First-principles data

According to DFT-LDA, the (010) surface of TiIrSi (Pnma) (7.7 Å film) has a density of states N(E) averaged over approximately E_F ± 0.2 eV of 0.783 states/eV per atom.
At the GGA-PBEsol level, the (11-20) facet of Nb2BP (P6_3/mmc, no. 194) (slab thickness = 8.4 Å) shows a density of states N(E) averaged over approximately E_F ± 0.2 eV of 0.601 states/eV per atom.
According to r²SCAN, neutral V(Sn) in ordered Sn0.25Si0.75 (Pmn2_1, no. 31) (supercell size: 32 atoms) (remark: doubtful) has a total magnetic moment per cell of 0.074 μB.
At the SevenNet-l3i5 (machine-learned potential) level, ordered Hf0.25Zr0.75N (Pm-3m, no. 221) shows a formation enthalpy of -1.74 eV/atom.